RPBE on r²SCAN geometries gives the recoil ejection of F from the surface of initially clean Si(100)-p(2×2) (asymmetric dimers) with 5.1 F/nm² added (kick along the outward normal to the F atom, which has 1 F-Si bond to the surface and is outermost, 1.18 nm² cell at 0 K) (remark: the same calculation in r2SCAN missed its lab check on differences between elements' cohesive energies) a frozen-atom removal energy (to take neutral F far away with every atom frozen) of 5.50 eV.